Crystal, Symmetry, Functional, Remark, Result
Li2HfI6, P-31m, HSE06+D3, -, volume per atom 35.1 Å^3/atom
FrCoF₆ (francium cobalt fluoride), R3̄, PBEsol, doubtful: two programs disagree under PBEsol, volume per atom 17.1 Å^3/atom
intermetallic Ta₂Ti, I4/mmm, PET-OMAD-S (machine-learned potential), -, single-crystal elastic constant C44 21.37 GPa; Hill-averaged Poisson ratio 0.425; polycrystalline longitudinal sound velocity 3.662 km s⁻¹; transverse wave speed cT in a polycrystalline solid 1.321 km s⁻¹; θD^el 173.1 K
Mg₄GeSe₅, I4/m, TASK, -, "calculated direct gap Eg,dir 1.695 eV"